Simulation summary

compound; symmetry; method; computed lowest direct bandgap [eV]
AlB₄N₅; Imm2, orthorhombic; BEEF-vdW; 3.626